Within HSE06 on r2SCAN+rVV10 geometries, a free-standing α-PbO₂-type (Pbcn) TiO₂(001) slab with 5 cation layers (indexed with a = 4.5 Å, b = 5.5 Å, c = 4.9 Å, no adsorbates) (remark: not checked against measurements; these methods wrongly put other TiO2 phases below rutile) is found to have an energy relative to the bulk rutile (P42/mnm) phase of 368.9 meV per cation and an energy of the crystal that it was cut from relative to the bulk rutile (P42/mnm) phase of -6.7 meV per cation.